{"compound": "HfMoN2", "space_group": "P-6m2", "method": "hybrid DFT (HSE06)", "density of electronic states g(E) within roughly 0.4 eV on either side of the Fermi level [states/eV per atom]": 0.320}
{"compound": "CaPd2Sn", "space_group": "P6_3/mmc", "method": "SevenNet-0 (machine-learned potential)", "Hill-averaged shear modulus GH [GPa]": 25.38, "E_VRH [GPa]": 68.00, "elastic stiffness coefficient c11 [GPa]": 136.4, "elastic stiffness coefficient c12 [GPa]": 80.14, "elastic stiffness coefficient c13 [GPa]": 47.89, "elastic stiffness coefficient c33 [GPa]": 70.40}
{"compound": "Ta2Co6B", "space_group": "Fm-3m", "method": "r2SCAN+rVV10", "remark": "doubtful: the average over energy may be far from the value at the Fermi level itself, and can even change the other way", "spin polarization near EF [%]": -33.33}
{"compound": "ordered In0.5Ga0.5As0.375Sb0.625", "space_group": "Pmm2", "method": "DFT (r2SCAN)", "cell parameter a [Å]": 4.360, "b-axis length [Å]": 4.374, "c [Å]": 24.75}
{"compound": "ScGaO3", "space_group": "P6_3cm", "method": "hybrid DFT (HSE06)", "density [g/cm^3]": 4.951, "⟨dNN⟩ [Å]": 1.963, "cell parameter a [Å]": 5.728, "c [Å]": 11.52, "mean Sc–neighbor distance (7 nearest neighbors) [Å]": 2.194}
{"compound": "Tl2RuCl2Br4", "space_group": "C2/m", "system": "(001) slab, 11.6-Å-thick slab", "method": "DFT (r2SCAN)", "net spin moment [μB/atom]": 0.22}
{"compound": "Cs4IrS3O", "space_group": "P1", "method": "DFT (LDA)", "remark": "not the ground state; doubtful: it includes the strain energy of another functional's geometry", "enthalpy of mixing ΔH_mix from the C2/m end members Cs4IrO4 and Cs4IrS4 [meV/atom]": 20.55}
{"compound": "Pb2MgCdSn2Se6", "space_group": "C2", "method": "DFT (r2SCAN)", "hole effective mass (harmonic mean over directions) [m_e]": 0.239, "median energy of optical transitions [eV]": 2.943, "enthalpy of mixing ΔH_mix from the Imm2 end members PbCdSnSe3 and PbMgSnSe3 [meV/atom]": -0.616}
{"compound": "ordered Mg0.625Zn0.375O", "space_group": "P2/m", "system": "Li(Mg) (site 2 of 3), 1 out of 10", "method": "HISS", "calculated widest DOS gap near the Fermi level EF [eV]": 5.376, "total spin moment per cell [Bohr magnetons]": 1, "largest local magnetic moment (spin contribution) [Bohr magnetons]": 0.167}
{"compound": "Fr2NaRhF6", "space_group": "Fm-3m", "method": "HISS", "calculated widest DOS gap near the Fermi level EF [eV]": 5.621, "calculated HOMO-LUMO gap [eV]": 5.621}
{"compound": "Ag2Cu3", "space_group": "P4_2/m", "system": "neutral V(Cu) (next to 4 Ag and 8 Cu), cell size N_atoms = 30", "method": "DFT (r2SCAN)", "density of electronic states g(E) within roughly 0.4 eV on either side of the Fermi level [states/eV per atom]": 0.281}
{"compound": "FeSnPb2O6", "space_group": "R3", "method": "rVV10", "calculated VBM–CBM gap [eV]": 0.00}